{"compound": "Na2LaBiSe4", "space_group": "P2/m", "method": "AM05+SOC", "remark": "doubtful: it includes the strain energy of another functional's geometry", "ΔE_f [eV per atom]": -1.18}
{"compound": "NbIr2Ga", "space_group": "I4/mmm", "method": "PBEsol", "ΔE_f [eV per atom]": -0.54}
{"compound": "CdLaSn", "space_group": "P6_3/mmc", "method": "HSE06", "ΔE_f [eV per atom]": -0.68}
{"compound": "Ba4Au", "space_group": "Pm-3m", "method": "r2SCAN+D3(BJ)-ATM", "ΔE_f [eV per atom]": -0.32}
{"compound": "Tl2GeS", "space_group": "I-42d", "method": "optB88-vdW", "ΔE_f [eV per atom]": 0.02}
{"compound": "SnHgS2", "space_group": "P3m1", "method": "SCAN+rVV10", "ΔE_f [eV per atom]": -0.33}
{"compound": "YSc6AlN8", "space_group": "Cmmm", "method": "PET-MAD-S 1.6 (machine-learned potential)", "ΔE_f [eV per atom]": -2.03}
{"compound": "Cs2Na2HgAs2", "space_group": "R-3m", "method": "HSE06", "ΔE_f [eV per atom]": -0.43}
{"compound": "Cd3Zn2Te5", "space_group": "I-4m2", "method": "HSE06", "ΔE_f [eV per atom]": -0.60}
{"compound": "BiSbS2Te", "space_group": "P2/m", "method": "r2SCAN+D3(BJ)", "ΔE_f [eV per atom]": -0.27}
{"compound": "Pt4Ag", "space_group": "I4/m", "method": "PBEsol", "ΔE_f [eV per atom]": 0.04}
{"compound": "MnAg2SnTe4", "space_group": "I-42m", "method": "PBEsol", "ΔE_f [eV per atom]": -0.04}
{"compound": "CdAl4Sb4S", "space_group": "R3m", "method": "HSE06", "ΔE_f [eV per atom]": -0.40}
{"compound": "LaNiGe", "space_group": "P4/nmm", "method": "r2SCAN", "ΔE_f [eV per atom]": -0.72}
{"compound": "Ti3NbRu", "space_group": "R3m", "method": "rev-vdW-DF2", "ΔE_f [eV per atom]": -0.30}
{"compound": "Rh3Pd3Zn3InGa2", "space_group": "Cmm2", "method": "LDA", "remark": "doubtful: it includes the strain energy of another functional's geometry", "ΔE_f [eV per atom]": -0.54}
{"compound": "Ba2MgSi", "space_group": "Amm2", "method": "HSE06", "remark": "doubtful: it includes the strain energy of another functional's geometry", "ΔE_f [eV per atom]": -0.22}
{"compound": "Ti8In", "space_group": "I4/mmm", "method": "PBEsol", "ΔE_f [eV per atom]": -0.06}
{"compound": "TiVNi2Si4", "space_group": "P4/mmm", "method": "HSE06", "ΔE_f [eV per atom]": -0.47}
{"compound": "Sc2S3", "space_group": "C2/m", "method": "r2SCAN", "ΔE_f [eV per atom]": -2.21, "lab value": "Sc2S3 (Fddd): formation enthalpy -1171.5 kJ/mol, or -2.4284 eV/atom (298 K)"}
{"compound": "HgTa2O6", "space_group": "Imm2", "method": "r2SCAN+rVV10", "ΔE_f [eV per atom]": -2.50}
{"compound": "Ga4NPAs2", "space_group": "P-4m2", "method": "WC", "remark": "doubtful: it includes the strain energy of another functional's geometry", "ΔE_f [eV per atom]": -0.19}
{"compound": "Na3Ta2NbO9", "space_group": "Cmmm", "method": "HSE06", "ΔE_f [eV per atom]": -2.67}
{"compound": "ZnB2GeO6", "space_group": "R-3", "method": "MACE-MPA-0 (machine-learned potential)", "ΔE_f [eV per atom]": -2.12}
{"compound": "Mg4SSe3", "space_group": "Cm", "method": "MACE-MPA-0 (machine-learned potential)", "ΔE_f [eV per atom]": -1.29}
{"compound": "SnGe6Si", "space_group": "P3m1", "method": "LDA", "ΔE_f [eV per atom]": 0.06}
{"compound": "Cu2C", "space_group": "Fm-3m", "method": "PBEsol", "ΔE_f [eV per atom]": 0.88}
{"compound": "SrCaMgS3", "space_group": "C2/c", "method": "MACE-MPA-0+D3(BJ) (machine-learned potential)", "ΔE_f [eV per atom]": -2.01}
{"compound": "In2S3", "space_group": "R-3m", "method": "TM", "remark": "doubtful: it includes the strain energy of another functional's geometry", "ΔE_f [eV per atom]": -0.66, "lab value": "In2S3 (I41/amd): formation enthalpy -356 kJ/mol, or -0.738 eV/atom"}
{"compound": "TlMgAlCl6", "space_group": "P312", "method": "PET-OMat-S (machine-learned potential)", "ΔE_f [eV per atom]": -1.72}
{"compound": "PbZrO3", "space_group": "R-3c", "method": "LDA", "remark": "doubtful: it includes the strain energy of another functional's geometry", "ΔE_f [eV per atom]": -2.79}
{"compound": "Zr4CdGa", "space_group": "I422", "method": "MACE-MPA-0 (machine-learned potential)", "ΔE_f [eV per atom]": -0.18}